r2SCAN on HSE06 geometries gives the Cu_Zn defect in wurtzite OZn in #186 (charge +1, spin 1, about C1 symmetry, nucleus: O with 1 Cu at 1.88 Å and 3 Zn at 2.00 to 2.05 Å, 1.88 Å from the atom with the most spin) an e²qQ/h for ¹⁷O of -2.50 MHz and a ∫(ρ↑ − ρ↓) dV over the atom's Voronoi cell of 0.183 electrons. PBEsol on rescaled r2SCAN geometries gives a freestanding 0.75-nm-diameter nanowire oriented along the [111] direction of CoSi in #198 (wire stoichiometry Co16Si16, 32 atoms in the 1D unit cell) (remark: partly reconstructed from the ideal cut; a lower magnetic state may have been missed) a N(EF) of 0.835 states/(eV atom). r2SCAN ΔSCF on r2SCAN+rVV10 geometries gives a C atom (in a molecule with no bond to the surface; bonded to 3 H and O) of intact adsorbed Hf(MeCp)2Me(OMe) on amorphous SiO2 with 4.1 OH per nm² (coverage 0.69 per nm²) (remark: its lab check passed, but had no case like this; one small patch, and a learned potential made the glass; the surface is metastable, as it has a lower form) a C 1s core-level binding energy (CLBE, from the surface's pre-adsorption vacuum level, aligned to one measured peak) of 291.86 eV. transition-state theory on r2SCAN+rVV10 predicts that tetrakis(tert-butoxo)hafnium adsorbed on a full inhibitor layer of (dimethylamino)trimethylsilane (bound by SiMe3(NMe2) + H* → SiC3H9* + C2H7N; 2.5 per nm²), less one molecule per cell, on amorphous HfO2 surface with an OH density of 6.7 nm⁻² (A = 1.19 nm² per cell) (remark: not checked against measurements; crowded by its periodic images; one patch of a glass that a learned potential made; with estimated vibrations) has an Arrhenius Ea for molecular desorption at 250 °C of 1.15 eV, a log10(A_des / s⁻¹) for molecular desorption at 250 °C of 20.8, a base-10 logarithm of the rate constant for desorption of the intact molecule in s⁻¹ at 150 °C of 7.1, a base-10 logarithm of the rate constant for desorption of the intact molecule in s⁻¹ at 250 °C of 9.8 and a base-10 logarithm of the rate constant for desorption of the intact molecule in s⁻¹ at 350 °C of 11.5. DD-PBE0 gives N on O's site in amorphous Ga-Zn oxide (Ga:Zn = 2:1) (at an O site originally bonded to Ga at 1.81 Å, Ga at 1.88 Å, Zn at 1.99 Å) (remark: a learned potential made the glass; not checked against measurements, and a related check on crystals missed; one site in one model) a transition level ε(+1/-1) measured down from the CBM of 1.91 eV and a transition level ε(+1/-1) measured from the VBM of 2.74 eV. transition-state theory on optB88-vdW//r2SCAN+rVV10 gives the reaction OH* + BuPO3H2 → O2P(OH)Bu* + H2O (BuPO3H2 = butylphosphonic acid) on amorphous TiO2 surface with an OH density of 4.1 nm⁻² (A = 1.46 nm², P = 10 Pa) (remark: r2SCAN+rVV10 missed its lab check on sticking probabilities; an upper limit; no saddle was found; one patch of a glass that a learned potential made; the path is probably at a poor site; with estimated vibrations) a log10 of the reactive uptake coefficient at 250 °C of 0.0. r2SCAN+rVV10 + harmonic transition-state theory on rescaled rev-vdW-DF2 geometries and vibrations gives inward diffusion of N at the Ni/Si-terminated NiSi(111) surface (axes b < a < c, the most weakly bound atom of an adsorbed layer of 5.2 N atoms/nm² (4 per cell), with the others left on the surface, from its most stable site up to 2.15 Å deep to that 2.15 to 4.3 Å deep) (remark: not checked against measurements; the layer reconstructs the surface, and other reconstructions may be lower) a log₁₀(k/s⁻¹) at 200 °C of -2.3, a log₁₀(k/s⁻¹) at 300 °C of 0.4 and a log₁₀(k/s⁻¹) at 400 °C of 2.3. rev-vdW-DF2 gives the SiH adsorbate on Mo(321) (remark: some starts fell apart, so it may be short-lived) a shortest Si–Mo bond length between adsorbate and surface of 2.52 Å, a shortest H–Mo bond length between adsorbate and surface of 1.91 Å and a Si–H bond length in the adsorbate of 1.67 Å. ωB97X-D3(BJ) predicts that gaseous B(GeH3)Cl2⁺ (doublet, cation of: dichloro(germyl)borane) has a zero-point vibrational energy of 0.794 eV, a lowest harmonic frequency of 31 cm⁻¹ and a highest harmonic vibrational frequency of 2278 cm⁻¹. optB88-vdW//rev-vdW-DF2 gives the reaction CO2* → CO* + O* on Al/Ni-terminated NiAl(110) precovered with 8.5 CO per nm² (in-plane cell area 0.94 nm²) (remark: the same calculation in rev-vdW-DF2 missed its lab check on clean surfaces' barriers; the surface itself rearranges) a barrier height from the adsorbed reactant to the transition state of 0.86 eV, an ETS − E(separately adsorbed products) of 1.33 eV and a transition-state energy referenced to the vapor-phase reactant of 0.58 eV. dielectric-dependent range-separated hybrid r2SCAN gives substitutional Ru on the Pt site in freestanding 1T-PtS2 monolayer a preferred charge state when the Fermi level lies at the middle of the band gap of 0.00 e, a most positive thermodynamically stable charge of 1 e and a q_min (stable charge states) of -1 e. HSE06 predicts that interstitial H in amorphous In-Ga-Zn oxide (In:Ga:Zn = 4:1:1) (174-atom sample no. 5, Fermi level at the conduction band minimum, against ½H2) (remark: a learned potential made the glass; not checked against measurements) has a ΔEf(q = -1) at the lowest-energy site, with q = -1 limited to the hydride of 0.55 eV. ωB97M-V/SMD//B3LYP-D4 predicts that the intermediate in the aqueous cleavage of the Si-O bond of Si(OH)-O at a corner of the cube Si8O12, whose other corners bear H (a cluster model of SiO2) by HF (3 further explicit waters, etchant at 1 mol/L, associative path; at this point: adduct) has a Si-O WBO (bond to leaving group) of 0.66, an IAO partial charge of the central Si of 1.89 e, an IAO atomic charge on the departing O atom of -1.00 e and a bond order (Wiberg) of the new Si–F linkage of 0.35. r2SCAN+rVV10 gives a C atom (bonded to O and Co, and to Si of the surface) of intact adsorbed Co(CO)3(NO) on clean Si(100)-p(2×2) surface with asymmetric dimers (at a coverage of 0.85/nm²) a carbon–oxygen bond length of 1.18 Å, a carbon–cobalt bond length of 1.93 Å, a bond length between adsorbate C and surface Si of 1.99 Å and a height relative to the topmost heavy atom of the surface before adsorption of 1.3 Å. PBEsol gives wurtzite AlN alloyed with Sc at 41.7% of the cation sites ((0001) film, in-plane biaxial strain 0%, a single quasi-random Al28Sc20N48 configuration) (remark: the same calculation in r2SCAN+rVV10 missed its lab check) an ε∞,⊥ of 5.60 and a high-frequency relative permittivity ε∞ along c of 5.96. DLPNO-CCSD(T)/CBS//B3LYP-D4 plus ωB97M-V/SMD solvation gives Si–Si bond scission by H2F3⁻ in water for the silicon model cluster Si(OH)3–SiH3 (3 extra explicit H2O, [etchant] = 1 M, associative pathway) (remark: this method missed its lab check) a Gibbs free energy of activation ΔG‡ at 25 °C for the greatest climb from the reactants or any previously reached minimum of 57.5 kJ mol⁻¹ and a common logarithm of the transition-state theory (TST) rate per bond per second in 1 molar etchant at 25 °C of 2.7. r2SCAN on r2SCAN+rVV10 geometries predicts that a surface O atom (bonded to Ir, and to C and Mo of the adsorbate; 0.9 Å above the adsorbate-free surface's top heavy atom) beside intact adsorbed Mo(CO)6 on Ir(111)-(2×2) with 0.25 ML of O in fcc sites (at a coverage of 0.98/nm²) (remark: partly dissociated, with a bond stretched by over 18%; at best metastable, as a reacted form is lower; a bond of the surface opens) has a ground-state QTAIM charge of O of -1.16 e and a Q_Bader of O (final state, incl. core-hole charge) of -0.76 e. a collision-limit estimate on CCSD(T)//PBE0-D3(BJ) predicts that the gas-phase reaction TiCl(OMe)3 → Ti(OMe)3 + Cl (remark: not checked against measurements) has a log10 of an upper bound on the high-pressure rate constant in s⁻¹ at 200 °C of -27.1, a log10 of an upper bound on the high-pressure rate constant in s⁻¹ at 300 °C of -19.0 and a log10 of an upper bound on the high-pressure rate constant in s⁻¹ at 400 °C of -13.4. scalar-relativistic CCSD(T) gives the Cl–Cd pair (neutral atoms, isolated) (lowest-energy electronic solution found, head-on encounter, energy as ECM) (remark: not checked against measurements) a distance of closest approach r0 at E = 1 eV of 1.853 Å, a distance of closest approach r0 at E = 3 eV of 1.753 Å, a distance of closest approach r0 at E = 10 eV of 1.567 Å, a distance of closest approach r0 at E = 30 eV of 1.332 Å, a distance of closest approach r0 at E = 100 eV of 1.043 Å and a distance of closest approach r0 at E = 300 eV of 0.807 Å. optB88-vdW//r2SCAN+rVV10 gives the reaction Ru(chd)(CO)3 → Ru(chd)(CO)2* + CO* (Ru(chd)(CO)3 = tricarbonyl(1,3-cyclohexadiene)ruthenium) at a full inhibitor layer of ethanol (bound by EtOH → C2H5O* + ½ H2; 5.7 per nm²), less one molecule per cell, on bare Ru(0001) slab (A = 1.57 nm² per cell) (remark: not checked against measurements; the inhibitors move aside, over an unknown barrier) a reaction energy from the separated reactants to the adsorbed products of -2.17 eV. r2SCAN predicts that an In atom (bonded to 5 O; 3.44 Å from the defect) at an O vacancy holding one H (charge +1; as H on metal; the missing O was bonded to 3 In; nearest metals In at 2.0 Å, In at 2.2 Å, In at 2.5 Å, Ga at 3.4 Å and In at 3.4 Å) in a-In-Ga-O (cation ratio In:Ga = 1:1) (remark: such values missed their lab check, which had only other elements; a learned potential made the glass) has a nuclear quadrupole interaction constant C_Q(¹¹⁵In) of 378 MHz and a quadrupole asymmetry parameter η of 0.56. r2SCAN+rVV10 gives XeF2 adsorbed on AlN(0001), with NH2 on three in four of the top Al atoms and NH3 on the rest (coverage 1.00 per nm², intact) (remark: not checked against measurements; the slab has an unscreened polarization field; at best metastable, as a reacted form is lower in r2SCAN+rVV10) a ΔE_ads (negative means binding) of -0.33 eV. rev-vdW-DF2 on r2SCAN+rVV10 geometries gives one Cu atom on suspended single-layer 1H-WS2 with a pair of neighbouring V_S in the upper face (remark: the same calculation in r2SCAN+rVV10 missed its lab check) an Eb at the lowest-energy site, relative to the free atom (positive = bound) of 2.79 eV, an ETS (through-sheet penetration, free atom = 0) of 1.49 eV, a most favourable site energy, adatom on the perfect sheet taken as zero of -1.68 eV and a transition-state energy for passing through the sheet, relative to an adatom on the pristine sheet of 2.60 eV. r2SCAN gives titanium at a substitutional copper site at the extrinsic stacking fault on the (111) plane in Cu in #225 (remark: this method missed its lab check) a change in fault energy per 1% of sites, estimated for a dilute random solid solution of -1.1 mJ/m².